DFT results

Crystal & Symmetry & System & Functional & Remark & Result \\
\hline
one added water molecule (whole or as two hydroxyls) in amorphous In-Zn oxide (In:Zn = 1:1) & - & at a site beside a void where it rests at charge 0 as two hydroxyls, with O bonded to Zn at 1.99 Å, Zn at 2.12 Å, Zn at 2.47 Å, and O bonded to Zn at 2.02 Å, In at 2.22 Å, Zn at 2.36 Å & DFT (r2SCAN) & a learned potential made the glass; not checked against measurements, and a related check on crystals missed; one site in one model & energy as two hydroxyls less that as the whole molecule -0.74 eV \\
H_O (one H on an O site) in amorphous In-Ga-Zn oxide with In:Ga:Zn = 5:1:3 & - & mean across sites, E$_F$ at CBM, reservoirs ½O$_2$ and ½H$_2$ & HSE06 (relaxed in HSE06) & a learned potential made the glass; not checked against measurements & formation energy (charge +1) 2.90 eV \\
gaseous V(O)Me & - & name: methyloxovanadium & ωB97X-D3(BJ) & - & Hirshfeld charge on the V atom 0.61 e; Hirshfeld charge on the O atom -0.39 e; Hirshfeld charge on the methyl ligand -0.23 e; Hirshfeld spin population on the V atom 2.11; Hirshfeld spin population on the O atom -0.12; Hirshfeld spin population on the methyl ligand 0.01 \\
Si-Si oxidation step for SiGeSn in aqueous H$_2$O$_2$ (cluster model: Si(SiH$_3$)(SnH$_3$)(OH)-SiH$_3$) & - & oxidation by a one-step mechanism, 1 mol dm⁻³ etchant, 3 explicit water molecules added & ωB97M-V/SMD//B3LYP-D4 & this method missed its lab check & electronic energy of the reactant complex relative to the separated reactants -38.2 kJ/mol; electronic energy of the product complex relative to the separated reactants -561.6 kJ/mol \\
TaN(10$\bar{1}$1) surface reaction TaNF$_4$* → TaNF$_3$* + F* (ε phase, N-terminated slab) & - & - & rev-vdW-DF2 & this method puts whole depositions too far uphill & reaction energy (each species adsorbed separately) -1.05 eV \\
amorphous SiO$_2$ surface model (OH coverage = 4.1 nm⁻²) & - & band of the Si-O stretch of OH bonded to Si (mixed with the motion of the slab's own bonds; 2 modes per cell) at the reacting site after the step O-H* + Si(nPr)(OMe)3 → O-Si(nPr)(OMe)2* + MeOH, 1.5 nm² supercell & rev-vdW-DF2 & not checked against measurements; one small patch, and a learned potential made the glass; the product may have lower forms; less sure, as it couples to atoms that were held & infrared intensity (per cell, field normal to the surface) 87 km/mol \\
amorphous indium gallium zinc oxide (In:Ga:Zn = 2:2:1 in atomic ratio) with interstitial hydrogen & - & E$_F$ at CBM, ½H$_2$ as reference state, 168-atom structure no. 6 & HSE06 (relaxed in HSE06) & a learned potential made the glass; the activation energy is too high, to judge by measurements; corrected for the glass's own relaxation & lowest formation energy plus long-range migration barrier (charge +1) 0.19 eV \\
orthorhombic Al1 Hf1 & No. 63 & native Hf interstitial & DFT (PBEsol) & the same calculation in r2SCAN missed its lab check on diffusion in compounds; its lowest form is Hf on Al's site plus Al interstitial & migration barrier (along a) 1.53 eV; activation energy of diffusion, formation plus migration (along a, stoichiometric crystal at 300 °C) 5.31 eV; saddle-point energy relative to the unreconstructed defect (along a) 1.37 eV; migration barrier (along c) 1.20 eV; activation energy of diffusion, formation plus migration (along c, stoichiometric crystal at 300 °C) 4.98 eV; migration barrier counted from the lowest metastable state on its path (along c) 1.04 eV \\
conversion of aqueous [Ga(C$_2$H$_4$NO$_2$)(H$_2$O)$_4$]²⁺ to [Ga(C$_2$H$_4$NO$_2$)$_2$(H$_2$O)$_2$]⁺ with uptake of one C$_2$H$_4$NO$_2$⁻ and loss of 2 H$_2$O & - & ligand, in any protonation state: glycinate & LC-ωPBE-D3(BJ)/SMD//B3LYP-D4 with no outer waters & the same calculation in ωB97M-V/SMD missed its lab check; the method's mean absolute error on like measurements is 8.8 log units & log10 of the binding constant at 25 °C 21.3 \\
elementary step CH$_3$CH(CH$_3$)OH* + * → CH$_3$CH(CH$_3$)O* + H* on Ir(111) & - & - & r2SCAN+rVV10//rev-vdW-DF2 & the same calculation in rev-vdW-DF2 missed its lab check & activation barrier from the adsorbed reactant 0.75 eV; energy of the transition state relative to the gas-phase reactant -0.34 eV \\
first intermediate in the aqueous cleavage of the Si-N bond of Si(NH2)3-NHSiH3 (a cluster model of silicon nitride) by HF with acetic acid & - & 3 further explicit waters, etchant at 1 mol/L, its parts already together, associative path; at this point: adduct & B3LYP-D4/C-PCM & - & Si-N distance (bond to the leaving group) 1.760 Å; Si-F distance (new bond) 1.751 Å; angle between the new bond and the bond to the leaving group 90 degrees \\
one Kr atom on free-standing monolayer h-BN with a ten-atom hole (two fused rings) whose 8 rim atoms each carry one H & - & at the saddle point for crossing the sheet, with one of the relaxed defect's two inequivalent sides defined as upper & HSE06-D3(BJ) on r2SCAN+rVV10 geometries & - & calculated gap between the filled and empty levels at Γ (in a periodic sheet of 94 atoms) 5.62 eV \\